Bis(ethylbenzene)molybdenum adsorbed on a full inhibitor layer of ethanol (bound by EtOH → C2H5O* + ½ H2; 6.7 per nm²) on clean (100) surface of TiN (1.78 nm² supercell) was studied in optB88-vdW//r2SCAN+rVV10 (remark: not checked against measurements; its electronic state is in doubt), where its molecular adsorption energy (negative if bound) equals -0.89 eV.
Within r2SCAN-D4//ωB97X-D3(BJ), the gas-phase ligand exchange MoH2Cp2 + AlCl3 → MoH2CpCl + AlCpCl2 (remark: not checked against measurements) is found to have a transition-state enthalpy at 298 K (relative to the separated reactants, singlet path, step 2 of 2) of 90.0 kJ/mol.
The reaction Si-N + HF → Si-F + H-N of one molecule with one Si-N bond in amorphous SiOCN with 11% H (modelled as Si40O40N18C10H14) (at one 1.72 Å bond picked as typical, with the attacked Si bonded to 2 O and 2 N, and the leaving N to 3 Si at angles of 122° and 127° to the bond) was studied in transition-state theory on r2SCAN+rVV10 (remark: not checked against measurements; the glass is a bond-switching model; the attacked bond doesn't fully break; no tunnelling or back reaction), where its log10 of the prefactor in s⁻¹ (including the zero-point term, 900 °C) equals 12.6.
Within rev-vdW-DF2, the reaction Ta(N(CH3)2)* + H* → Ta* + HN(CH3)2* on Al-terminated Al3Ta(110) (remark: this method puts whole depositions too far uphill) is found to have a reaction energy (each species adsorbed separately) of 0.38 eV.
Within harmonic transition-state theory on rev-vdW-DF2, the dissociation of adsorbed CH3CH into adsorbed CH3C and H on Rh(111) (remark: this method missed its lab check on barriers) is found to have a log10 of the forward rate constant in s⁻¹ (200 °C) of 13.0, a log10 of the forward rate constant in s⁻¹ (300 °C) of 13.1, a log10 of the forward rate constant in s⁻¹ (400 °C) of 13.1 and a log10 of the backward rate constant in s⁻¹ (300 °C, per site at unit coverages) of 5.7.
the first transition state for W-O bond cleavage by Cl⁻ in the WO3 cluster model WO2(OH)-OWO2OH in water (3 further explicit waters, etchant at 1 mol/L, a path on which the metal first binds the new group; at this point: W-Cl forms) was studied in B3LYP-D4/C-PCM, where its W-O distance (bond to the leaving group) equals 1.875 Å, its magnitude of the imaginary frequency equals 67 cm-1, its W-Cl distance (forming bond) equals 3.240 Å and its angle between the forming bond and the bond to the leaving group equals 78 degrees.
Within HSE06-D3//r2SCAN+rVV10, SiH3(NMe2) adsorbed on amorphous HfO2 with 6.7 OH per nm² (coverage 0.84 per nm², intact) (remark: not checked against measurements; one small patch, and a learned potential made the glass) is found to have an adsorption energy (negative if bound) of -1.13 eV.
gaseous SiHBr3 was studied in ωB97X-D3(BJ), where its dipole moment equals 0.70 D.